Crystal & Space group & System & Method & Result \\
\hline
COSnSr & P3m1 & N-for-O substitution (N$_{O}$), 1 in every 9 substituted & DFT (PBEsol) & computed width of the largest electronic gap close to E$_F$ 0.314 eV; computed energy gap between occupied and unoccupied states 0.000 eV \\
AgHgTeI & Pmma & - & PET-OMAD-S (machine-learned potential) & modulus of rigidity (Hill average) 6.50 GPa; modulus of elasticity (Hill average) 17.54 GPa \\
GeN$_8$Si$_4$Zr & Pm & - & DFT (PBEsol) & CBM effective mass 0.72 mₑ \\
tetragonal scheelite bismuth vanadium tetraoxide(001) surface & - & 5.8 Å slab & SCAN & IP 7.60 eV \\
SiGe3 & P3m1 & (11-20) surface, 6.0 Å film, hydrogen-capped & DFT (PBE) & E$_{surf}$ with the bulk solid and H$_2$ molecules as reference states 0.285 J/m² \\
Cd$_2$S$_2$SeZn(100) surface & Imm2 & 6.1 Å slab & hybrid DFT (HSE06) & computed band gap 2.87 eV \\
CuBiTeSe & Pmc21 & - & PW91 & computed band gap 0.00 eV \\
GePdTi & P$\bar{6}$2m & - & AM05 & D(E) averaged from about 0.2 eV below to about 0.2 eV above E$_F$ 0.494 states/eV per atom \\
GeSi13 & Cm & - & HSE06@PBE & computed width of the largest electronic gap close to E$_F$ 1.149 eV; computed energy gap between occupied and unoccupied states 1.149 eV \\
B4N2AsP & P1 & - & r2SCAN+D3(BJ) & mass per unit volume 3.643 g/cm3; mean nearest-neighbour distance 1.621 Å; length of lattice vector a 3.271 Å; lattice constant b 5.091 Å; unit-cell parameter c 5.480 Å; mean bond length at the P site for 4-fold coordination 1.939 Å \\
SeTeZn$_2$ & P3m1 & neutral vacant Te site (Va$_{Te}$) (site 2 of 3), 36-atom simulation cell & DFT (PBE) & average outward breathing displacement of the defect's nearest neighbours -0.133 Å; largest displacement magnitude among host-lattice atoms 0.837 Å \\
spinel cadmium dichromium tetraoxide & - & Al-for-Cd substitution (Al$_{Cd}$), 1 in every 4 substituted & DFT (PBEsol) & substitution energy -2.45 eV \\